Computed values

With DFT-PBEsol, we obtain for Ca₂Ir₂GaSi (space group P4mm) a density of states within about 0.4 eV of the Fermi level of 0.432 states/eV per atom, a shear modulus (Hill average) of 51.04 GPa, a Young's modulus (Hill average) of 125.3 GPa, an elastic constant C11 of 188.8 GPa, an elastic constant C12 of 58.78 GPa and an elastic constant C13 of 39.48 GPa.
With r2SCAN+D3(BJ)-ATM, we obtain for Hf8Al2C3N3 (space group P-3m1) a density of states within about 0.4 eV of the Fermi level of 0.240 states/eV per atom.